First-principles data

Crystal	Space group	System	Theory	Remark	Result
MFM capacitor at 0 V (ferroelectric: Pca21 Hf0.5Zr0.5O2 (111), both electrodes: Rh (111))	-	6 cation planes thick, ordered alloy, fcc Rh strained to fit the film, abrupt single-domain model, polarization counted from cubic fluorite, with 1/2 H added for each outermost cation at its top interface	RPBE on r²SCAN+rVV10 geometries	not checked against measurements	difference in average electron barrier height of the two interfaces (polarization up minus down) -0.06 eV; energy difference between the two polarisation directions (upward minus downward) -0.07 J/m^2
H2O2* → OOH* + H* step on rhodium(111) carrying 2.5 preadsorbed N,N'-dimethylacetamidinate (Me-amd) ligands per nm²	-	1.57 nm² cell, Me-amd: N,N'-dimethylacetamidinate	harmonic transition-state theory on r²SCAN+rVV10//rev-vdW-DF2	the same calculation in rev-vdW-DF2 missed its lab check on clean surfaces' barriers; the slab's lower magnetic state isn't used; may be too fast, as any rise to the separated fragments isn't counted; a reactant or product has no intact minimum	200 °C forward rate constant, log10(k/s⁻¹) 8.7; 300 °C forward rate constant, log10(k/s⁻¹) 9.2; 400 °C forward rate constant, log10(k/s⁻¹) 9.7
clean GaAs(110)	-	etch step *Ga + *AsH2 + HBr(g) → *Ga-Br + AsH3(g) (HBr turning AsH2 into AsH3; once the site has reacted with 2 HBr), 1.35 nm² supercell	RPBE//r²SCAN+rVV10	not checked against measurements; a better way to the gas may need less	desorption energy E_des of the volatile product 0.28 eV
MoSi2	No. 139	indium diffusion by exchange with a vacancy, occupying the Si lattice site, associated with a missing Si atom	optB86b-vdW on r²SCAN geometries	the same calculation in r2SCAN missed its lab check; may not be converged with the cell's size	activation energy of diffusion at a fixed vacancy concentration 0.54 eV